* the gas-phase silylation IrCl3 + SiHCl3 → Ir(SiCl3)Cl2 + HCl: r2SCAN-D4//ωB97X-D3(BJ) (remark: not checked against measurements; strong spin-orbit coupling is left out) enthalpy barrier at 298 K with respect to the free reactants on the triplet potential energy surface -64.7 kJ/mol
* gas-phase abstraction reaction between Rh(Me-amd)(CO)2 and fluorine atoms producing Rh(CH3NC(CH3)NCH2)(CO)2 plus HF, Me-amd: N,N'-dimethylacetamidinate: ωB97M-V//ωB97X-D3(BJ) (remark: this method missed its lab check on activation energies; a lower saddle may exist) enthalpy of the doublet transition state relative to the separated reactants at 298 K -121.6 kJ/mol
* the gas-phase protolysis Ta(CH3O)3(OH)2 + H2O → Ta(CH3O)2(OH)3 + CH3OH: PBE0-D3(BJ)//ωB97X-D3(BJ) (remark: the same calculation in ωB97M-V missed its lab check on activation energies; the saddle lies below the separated products) activation enthalpy ΔH‡ at 298 K for the singlet pathway from isolated reactants -15.0 kJ/mol
* gas-phase protolysis Ni(EtCp)2 + CH3OH → Ni(CH3O)(EtCp) + EtCpH, EtCpH: 1-ethylcyclopentadiene: PW6B95-D3(BJ)//ωB97X-D3(BJ) (remark: the same calculation in ωB97M-V missed its lab check on activation energies; the saddle lies below the separated products) enthalpy barrier at 298 K with respect to the free reactants on the triplet potential energy surface 90.3 kJ/mol
* vapor-phase conversion of TaCl5 and GeH3 into TaCl4 and GeH3Cl by an abstraction mechanism: r2SCAN-D4//ωB97X-D3(BJ) (remark: the same calculation in ωB97M-V missed its lab check on activation energies; strong spin-orbit coupling is left out) enthalpy of the doublet transition state relative to the separated reactants at 298 K -27.3 kJ/mol
* gas-phase reaction WCl2F3 + HF → WClF4 + HCl: r2SCAN-D4//ωB97X-D3(BJ) (remark: the same calculation in ωB97M-V missed its lab check on activation energies; the saddle lies below the separated products; strong spin-orbit coupling is left out) enthalpy of the doublet transition state relative to the separated reactants at 298 K -35.6 kJ/mol
* gas-phase reaction Al(C2H5)F2 + HF → AlF3 + C2H6: ωB97M-V//ωB97X-D3(BJ) (remark: this method missed its lab check on activation energies) activation enthalpy ΔH‡ at 298 K for the singlet pathway from isolated reactants -23.4 kJ/mol
* gas-phase reaction Mo(N(CH3)2)4 + Si(NH2)4 → Mo(NHSi(NH2)3)(N(CH3)2)3 + HN(CH3)2, second reactant: a molecular model of an amino group; surface modeled: silicon nitride: PW6B95-D3(BJ)//ωB97X-D3(BJ) (remark: not checked against measurements; another of the model's groups binds in the highest saddle, which may lie too low) activation enthalpy ΔH‡ at 298 K for the singlet pathway from isolated reactants 24.9 kJ/mol
* gas-phase reaction SiCl(CH3)3 + CH3SH → SiCl(CH3)2(SCH3) + CH4: PW6B95-D3(BJ)//ωB97X-D3(BJ) (remark: the same calculation in ωB97M-V missed its lab check on activation energies) activation enthalpy ΔH‡ at 298 K for the singlet pathway from isolated reactants 203.4 kJ/mol
* gas-phase reaction AlCl2F + HCl → AlCl3 + HF: ωB97M-V//ωB97X-D3(BJ) (remark: this method missed its lab check on activation energies; the saddle lies below the separated products) activation enthalpy ΔH‡ at 298 K for the singlet pathway from isolated reactants -17.2 kJ/mol
* exchange reaction SnH3(CH3)(g) + SiH4(g) → SnH4(g) + SiH3CH3(g): ωB97M-V//ωB97X-D3(BJ) (remark: not checked against measurements) activation enthalpy ΔH‡ at 298 K for the singlet pathway from isolated reactants 270.1 kJ/mol
* the gas-phase abstraction Ir(EtCp)(CO)2 + O → Ir(cyclo[C(CHCH3)CHCHCHCH])(CO)2 + OH: PW6B95-D3(BJ)//ωB97X-D3(BJ) (remark: the same calculation in ωB97M-V missed its lab check on activation energies) enthalpy barrier at 298 K with respect to the free reactants on the triplet potential energy surface -42.1 kJ/mol
* vapor-phase conversion of Al(CH3)2Cl and CF3 into Al(CH2)(CH3)Cl and CHF3 by an abstraction mechanism: CCSD(T)//ωB97X-D3(BJ) (remark: the same calculation in ωB97M-V missed its lab check on activation energies) enthalpy of the doublet transition state relative to the separated reactants at 298 K 34.5 kJ/mol
* the gas-phase protolysis WH2(CH3)4 + H2 → WH3(CH3)3 + CH4: PBE0-D3(BJ)//ωB97X-D3(BJ) (remark: the same calculation in ωB97M-V missed its lab check on activation energies) activation enthalpy ΔH‡ at 298 K for the singlet pathway from isolated reactants 43.2 kJ/mol
* exchange reaction Si(CH2CH3)3(CH3)(g) + Zn(C2H5)2(g) → Si(CH2CH3)4(g) + Zn(C2H5)(CH3)(g): r2SCAN-D4//ωB97X-D3(BJ) (remark: not checked against measurements) activation enthalpy ΔH‡ at 298 K for the singlet pathway from isolated reactants 190.0 kJ/mol
* gas-phase protolysis TiH(CH3)Cp2 + H2 → TiH2Cp2 + CH4: r2SCAN-D4//ωB97X-D3(BJ) (remark: the same calculation in ωB97M-V missed its lab check on activation energies; part of the path wasn't followed, so the barrier may be higher) activation enthalpy ΔH‡ at 298 K for the singlet pathway from isolated reactants 23.3 kJ/mol
* gas-phase protolysis RuCp2 + CH3SH → Ru(CH3S)Cp + CpH: ωB97M-V//ωB97X-D3(BJ) (remark: this method missed its lab check on activation energies; the saddle lies below the separated products; part of the path wasn't followed, so the barrier may be higher) activation enthalpy ΔH‡ at 298 K for the singlet pathway from isolated reactants 178.1 kJ/mol
* the gas-phase oxidative addition CuCl + GeH4 → CuH(GeH3)Cl: CCSD(T)//ωB97X-D3(BJ) (remark: the same calculation in ωB97M-V missed its lab check on activation energies; a large T1 diagnostic; its basis overbinds saddles with such heavy atoms, so the barrier is probably too low) enthalpy barrier at 298 K with respect to the free reactants on the triplet potential energy surface 259.9 kJ/mol
* gas-phase oxygen transfer Ir(EtCp)(CO) + N2O → IrO(EtCp)(CO) + N2: PBE0-D3(BJ)//ωB97X-D3(BJ) (remark: the same calculation in ωB97M-V missed its lab check on activation energies; strong spin-orbit coupling is left out; a far lower saddle may exist) enthalpy barrier at 298 K with respect to the free reactants on the triplet potential energy surface 48.0 kJ/mol
* gas-phase reaction WH(CH3)5 + H2 → WH2(CH3)4 + CH4: CCSD(T)//ωB97X-D3(BJ) (remark: the same calculation in ωB97M-V missed its lab check on activation energies; its basis overbinds saddles with such heavy atoms, so the barrier is probably too low) activation enthalpy ΔH‡ at 298 K for the singlet pathway from isolated reactants 23.2 kJ/mol
* gas-phase protolysis Ni(CH2CHCH2)Cp + CH3SH → Ni(CH2CHCH2)(CH3S) + CpH: PBE0-D3(BJ)//ωB97X-D3(BJ) (remark: the same calculation in ωB97M-V missed its lab check on activation energies; the saddle lies below the separated products; part of the path wasn't followed, so the barrier may be higher) activation enthalpy ΔH‡ at 298 K for the singlet pathway from isolated reactants 36.8 kJ/mol
* gas-phase protolysis Mo((CH3)3CN)2Cl2 + HCOOH → Mo((CH3)3CN)2(HCOO)Cl + HCl: r2SCAN-D4//ωB97X-D3(BJ) (remark: the same calculation in ωB97M-V missed its lab check on activation energies; the saddle lies below the separated products; a lower saddle may exist) activation enthalpy ΔH‡ at 298 K for the singlet pathway from isolated reactants 13.7 kJ/mol
* the gas-phase reaction Hf(CH3O)(MeCp)2(CH3) + cyclo[OSiH2OSiH2OSiH2] → Hf(OSiH2OSiH2OSiH2(cyclo[C(CH3)CHCHCHCH]))(CH3O)(MeCp)(CH3), second reactant: a molecular model of a siloxane ring of three Si; surface modeled: silica: r2SCAN-D4//ωB97X-D3(BJ) (remark: not checked against measurements; a far lower saddle may exist) activation enthalpy ΔH‡ at 298 K for the singlet pathway from isolated reactants 150.7 kJ/mol
* the gas-phase protolysis MoF6 + HBr → MoBrF5 + HF: CCSD(T)//ωB97X-D3(BJ) (remark: the same calculation in ωB97M-V missed its lab check on activation energies; part of the path wasn't followed, so the barrier may be higher; its basis overbinds saddles with such heavy atoms, so the barrier is probably too low) activation enthalpy ΔH‡ at 298 K for the singlet pathway from isolated reactants 95.9 kJ/mol